Calculations on VAl2Fe (I-4m2) with RPA@PBEsol (remark: doubtful: it includes the strain energy of another functional's geometry) yield an energy relative to the I4/mmm order of -16.08 meV/atom. Calculations on Fe₂PtPdNi₄ (Pmm2, #25) with rMS-RPBEl yield a computed band gap of 0.00 eV. Calculations on HfTi2Ga4 (Immm) with DFT (r2SCAN) yield a lowest optical phonon at the zone centre (negative if imaginary) of 60.70 cm⁻¹. With RPA@r2SCAN, we obtain for MgAsF₅ (Immm, #71) (remark: doubtful: it includes the strain energy of another functional's geometry) a formation energy of -2.60 eV per atom. With DFT (LDA), we obtain for NbWMoS₆ (P3m1, #156) a formation energy of -1.11 eV per atom. With DFT-PBEsol, we obtain for Pb₂Sn₂HgS₅ (Cm, #8) (biaxially strained by +0.5% in the (001) plane) a volume of 24.7 Å³ per atom. With r2SCAN-L, we obtain for SnPtSSe₃ (Pm, #6) (remark: doubtful: it includes the strain energy of another functional's geometry) a formation energy of -0.43 eV per atom. With HSE12s, we obtain for chalcopyrite CuAlTe₂ (+1.6% [100] uniaxial strain, lateral dimensions fixed) a computed smallest direct gap of 2.267 eV. When unstrained CuAlTe2 (I-42d) is measured, the band gap is 2.06 eV. With PET-OMAD-S (machine-learned potential), we obtain for Mg₂Pb₃S₃Se₂ (Imm2, #44) (biaxially strained by +2% in the (001) plane) an energy relative to the unstrained cell of 5.552 meV/atom and a mean in-plane stress, positive in tension of 1.831 GPa. With DFT (LDA), we obtain for Bi₃Se₄ (R-3m, #166) (pressure: 1.5 GPa) a density of states within about 0.2 eV of the Fermi level of 0.394 states/eV per atom. Calculations on Ce2MnIr4As3 (P-4m2) with DFT (r2SCAN) (remark: not the ground state; doubtful: the cell isn't fully relaxed) yield a density of states within about 0.2 eV of the Fermi level of 0.830 states/eV per atom, a spin polarisation near the Fermi level of 30.87 % and a largest spin moment on one atom of 3.723 μB. Calculations on C₄H₂₀Cl₆Ir₂O₆ (P-1, #2) (pressure: 2 GPa) with DD-RSH-CAM yield a computed band gap of 6.05 eV. With hybrid DFT (HSE06), we obtain for Rh3MnAs4 (Pm) a density of states within about 0.2 eV of the Fermi level of 0.356 states/eV per atom, a spin polarisation near the Fermi level of 6.85 % and a largest spin moment on one atom of 4.006 μB. Calculations on La₄Au₃Ag (Pmm2, #25) with vdW-DF2 yield a computed band gap of 0.00 eV. Calculations on KScSe2 (P3m1) with DFT (r2SCAN) (remark: doubtful: the cell is unstable against strain in DFT) yield an elastic constant C11 of 69.58 GPa, an elastic constant C12 of 23.60 GPa, an elastic constant C13 of 20.26 GPa, an elastic constant C33 of 91.59 GPa and an elastic constant C44 of -25.02 GPa. Calculations on AcAgTeO6 (P312) with DFT-PBEsol (remark: doubtful: a missing or small moment may come from starting with too little spin, or none) yield a density of states within about 0.2 eV of the Fermi level of 0.908 states/eV per atom. With DFT-PBEsol, we obtain for ordered WPtS₃Te₀.₅Se₀.₅ (Cm, #8) a volume of 19.5 Å³ per atom. Calculations on Ti4SnC2Se (P-6m2) with PET-OMAD-S (machine-learned potential) yield a shear modulus (Hill average) of 99.76 GPa, a Young's modulus (Hill average) of 243.9 GPa, an elastic constant C11 of 272.3 GPa, an elastic constant C12 of 85.87 GPa, an elastic constant C13 of 82.95 GPa and an elastic constant C33 of 268.8 GPa. Calculations on Y₃Au₂Pd₃ (P-62m, #189) with PET-OMat-S (machine-learned potential) yield a bulk modulus of 93 GPa. With DFT (LDA), we obtain for Pt₅Pd (P4/mmm, #123) a volume of 14.7 Å³ per atom. With DFT (r2SCAN), we obtain for Nb₂VN₃ (Cm, #8) (uniaxial strain ε = +1.2% along [100]) a longest distance from N to its first shell of neighbours of 2.241 Å and a mean transverse strain of -0.264 %. Calculations on In2NP (P3m1) (P3m1 order with 12% unlike pairs) with DFT-PBEsol yield a formation energy of 0.03 eV per atom. Calculations on Ga₇P₅Sb₂ (R3m, #160) with DFT-PBEsol yield a volume of 22.4 Å³ per atom. Calculations on Ti₇FeN₂ (Fm-3m, #225) with hybrid DFT (HSE06) (remark: not the ground state; doubtful) yield a volume of 13.9 Å³ per atom. Calculations on TiRh₆Al₅ (Cmmm, #65) with PET-OMat-S (machine-learned potential) yield a bulk modulus of 188 GPa. Calculations on Sc₂C (P-3m1, #164) with PET-OMat-S (machine-learned potential) yield a bulk modulus of 71 GPa. With DFT (r2SCAN), we obtain for ordered MgSi₀.₅Ge₀.₅O₃ (P1, #1) a longest distance from Mg to its first shell of neighbours of 2.291 Å. Calculations on ScPt6Zn (P4/mmm) with r2SCAN+SOC yield a volume of 15.2 Å³ per atom. With PET-OMat-S (machine-learned potential), we obtain for Mn2CuGa (P4/mmm) a bulk modulus of 105 GPa. With DFT (r2SCAN), we obtain for Hf4Zn2Ga5 (P2/m) a density of states within about 0.4 eV of the Fermi level of 0.378 states/eV per atom. With DFT (r2SCAN), we obtain for Rb₂AuNiF₆ (Fm-3m, #225) a density of states within about 0.2 eV of the Fermi level of 0.165 states/eV per atom, a spin polarisation near the Fermi level of 100 % and a largest spin moment on one atom of 1.492 μB. Calculations on Ti₃Sn (Pmmn, #59) (uniaxial strain ε = -1% along [001]) with vdW-DF2 yield a density of states within about 0.2 eV of the Fermi level of 1.157 states/eV per atom.